At the DFT (LDA) level, Ru2Co3 intermetallic (C2/m) shows a calculated band gap of 0.0 eV. At the DFT-r2SCAN level, the yttrium aluminum oxide YAlO3 (Imma) shows a ρ of 5.385 g/cm3, a ⟨d_NN⟩ of 1.956 Å, a unit cell dimension a of 5.202 Å, a lattice parameter b of 7.412 Å, a unit cell dimension c of 5.243 Å and a mean separation ⟨d⟩ between yttrium and its 12 closest neighbors of 2.629 Å. When YAlO3 (orthorhombic perovskite, Pnma) is measured, the density is 5.35 g/cm³. According to vdW-DF2, a neutral La vacancy in La3ZrSb5 (P63/mcm) (36-atom cell, from the pure elements) (remark: doubtful: it includes the strain energy of another functional's geometry) has an E_f of 3.2 eV. At the DFT-HSE06 level, C substituting for N (site 3 of 5) in YSc7N8 (P4/mmm) (12.5% C) (remark: doubtful) shows a M_tot per cell of 0.249 μB and a largest local spin magnetic moment μ_spin of 0.122 μB. According to DFT-r2SCAN, the point defect Cd_In (next to 8 In and 4 Y) in YScIn6 intermetallic (P4/mmm) (1 in 24) has a density of states N(E) averaged over approximately E_F ± 0.4 eV of 0.405 states/eV per atom. According to DFT-HSE06, the point defect Pb_W in tungsten germanide WGe2 (I4/mmm) (20% Pb) has a density of states N(E) averaged over approximately E_F ± 0.4 eV of 0.305 states/eV per atom. At the r2SCAN+D3(BJ) level, the point defect P_O in KO2Cl (Cmcm) (12.5% P) shows a M_tot per cell of 1 μB and a largest local spin magnetic moment μ_spin of 0.314 μB. According to PET-MAD-S 1.6 (machine-learned potential), Cu2HfSeS2 (P2_1/m) has a bulk modulus B of 51 GPa. At the DFT-HSE06 level, the neutral point defect V_Ca in CaY3Ag4 intermetallic (P4/mmm) (32-atom cell, from the pure elements) (remark: doubtful: it includes the strain energy of another functional's geometry) shows an E_f of 2.1 eV. According to DFT-PBEsol, the neutral point defect Ge_Sn (site 1 of 4) in Sn4Ge11Si (P3m1) (48-atom cell, from the pure elements) has an E_f of -0.2 eV. At the DFT-PBEsol level, a slab cut parallel to the (110) plane of HfPtPb intermetallic (about 11 Å thick, with Ge for the outermost Pb) shows a ⟨d_NN⟩ of 2.671 Å, a separation of the outermost nuclei along the surface normal of 8.825 Å and a substituent–host nearest-neighbor distance in the film of 2.618 Å. According to r2SCAN+rVV10, a neutral Mo-on-Li antisite (site 1 of 2) in LiMoS2 (P-1) (32-atom cell) has a M_tot per cell of 1 μB and a largest local spin magnetic moment μ_spin of 0.693 μB.